First-principles data

Q: What does PBEsol give for tetragonal Cs₂F₆HgPb in P4/mmm, tetragonal (superlattice, 1/1 stacking)?
A: The hole mass (harmonic mean over directions) is 0.456 m_e.

Q: What does SCAN give for monoclinic ordered Sn₀.₂₅Ge₀.₇₅Te₀.₅Se₀.₅ in Pm, monoclinic?
A: The hole mass (harmonic mean over directions) is 0.408 m_e.

Q: What does PBE+D3(BJ) give for orthorhombic As₂I₂SSe in Pmn2₁, orthorhombic?
A: The hole mass (harmonic mean over directions) is 0.628 m_e.

Task: estimate the PBE result for orthorhombic HfSiO₄ (hafnium silicate) in Cmmm, orthorhombic.
Answer: hole mass (harmonic mean over directions) 1.661 m_e

Task: estimate the PBEsol result for matlockite-type BaBrF.
Answer: hole mass (harmonic mean over directions) 1.027 m_e and highest zone-centre vibration of the computed cell 262.4 cm⁻¹

Q: What does PBEsol give for BaSrHfZrO6 in F-43m (1 + 1 superlattice) (remark: doubtful)?
A: The hole mass (harmonic mean over directions) is 1.192 m_e.

Task: estimate the PBEsol result for rhombohedral ordered MgS₀.₅Te₀.₂₅Se₀.₂₅ in R3m, rhombohedral (superlattice, 1/1 stacking).
Answer: hole mass (harmonic mean over directions) 0.458 m_e

Task: estimate the r2SCAN result for Al2AsP in P3m1 (4 + 4 superlattice).
Answer: hole mass (harmonic mean over directions) 0.414 m_e

Q: What does PBE give for InAlGaN3 in Pmm2 (1 + 1 superlattice)?
A: The hole mass (harmonic mean over directions) is 0.481 m_e, the shear modulus (Hill average) is 87.05 GPa and the Young's modulus (Hill average) is 220.9 GPa.

Q: What does LDA give for low-cristobalite aluminum phosphate?
A: The hole mass (harmonic mean over directions) is 2.323 m_e.

Q: What does MS2 give for InAlPAs in Pm?
A: The hole mass (harmonic mean over directions) is 0.208 m_e.

Q: What does r2SCAN give for tetragonal ordered Al₀.₅Ga₀.₅N in P4̄m2, tetragonal (superlattice, 4/4 stacking)?
A: The hole mass (harmonic mean over directions) is 0.753 m_e.